Calculated properties

* BiS<sub>3</sub>Y (#11), spin polarisation off: r²SCAN+rVV10 density 5.50 g/cm³, cohesive energy 4.61 eV/atom
* MnRh<sub>3</sub>Sb<sub>4</sub> (#55): r²SCAN+rVV10 volume 19.6 Å³ per atom